Simulation summary

r²SCAN predicts that GaIr2YCa (Imm2) (+1.5% shear strain between [001] and [100]) has an average DOS within approximately ±0.2 eV of the Fermi level of 0.520 states/eV per atom, a strain energy per atom of 0.663 meV atom⁻¹ and a shear stress σ_s of 0.698 GPa.

mBEEF gives Zr2TiHfN4 (I4/mmm) an average DOS within approximately ±0.2 eV of the Fermi level of 0.353 states/eV per atom.

HSE06 gives Pb5Sn3 (P-43m) an average DOS within approximately ±0.2 eV of the Fermi level of 0.132 states/eV per atom.

LDA predicts that FeB-type TiSi (+1% biaxial strain in the (001) plane) has an average DOS within approximately ±0.2 eV of the Fermi level of 0.318 states/eV per atom.